Simulation summary

orthorhombic scandium molybdenum technetium carbide Sc5MoTcC7 (Amm2)
functional: DFT (PBEsol)
energy of formation: -0.53 eV per atom

tetragonal V-Cu-Zn compound V3CuZn (P4/nmm)
functional: r2SCAN meta-GGA
energy of formation: -0.03 eV per atom

tetragonal bismuth scandium telluride BiScTe (P4/nmm)
functional: r2SCAN+rVV10
energy of formation: -0.89 eV per atom

hexagonal scandium carbide ScC (P-6m2)
functional: DFT (PBEsol)
energy of formation: -0.48 eV per atom